Calculated properties

crystal	symmetry	system	theory	coherence contribution to lattice thermal conductivity in percent
NiCoP4O12	C2/c	at 300 K	r2SCAN+U	21
Na3MoO4Cl	P4/nmm, tetragonal	temperature: 300 K	r²SCAN	23
Cu3Zn(OH)6Cl2	R-3m, rhombohedral	temperature: 300 K	r²SCAN	7
scheelite-type NaReO4	-	temperature: 300 K	r²SCAN	24
filled skutterudite CeFe4P12	Im-3	at 600 K	r²SCAN	5
RbC4O2N2H3S	C2/m, monoclinic	temperature: 300 K	r²SCAN	29
Si-III	-	temperature: 300 K	r²SCAN	1